Calculated properties

At the r²SCAN level, Y2ScAu (Imm2) shows a density of states at the Fermi energy of 0.83 per eV per atom.
According to r²SCAN, Mg2Rh5B4 (Fmmm) has a density of states at the Fermi energy of 0.38 per eV per atom.
According to r²SCAN, SrNiCuAl5 (Imm2) has a density of states at the Fermi energy of 0.26 per eV per atom.
At the r²SCAN level, Rb4(O2)3 (P1) shows a density of states at the Fermi energy of 0.63 per eV per atom.
According to r²SCAN, InSn4 (Immm) has a density of states at the Fermi energy of 0.44 per eV per atom.
At the r²SCAN level, Sc4MgZn3 (P4/mmm) shows a density of states at the Fermi energy of 0.80 per eV per atom.
At the r²SCAN level, ZrPtIn (P-62c) shows a density of states at the Fermi energy of 0.35 per eV per atom.
According to r2SCAN+rVV10, Sn6P2TeSe3 (C2/m) has a density of states at the Fermi energy of 0.37 per eV per atom.